{"compound": "KNa3Au8", "space_group": "P3m1", "method": "PBE+D3", "remark": "doubtful: it includes the strain energy of another functional's geometry", "alloy formation enthalpy from the P63/mmc parent compounds KAu2 and NaAu2 [meV atom⁻¹]": 7.037}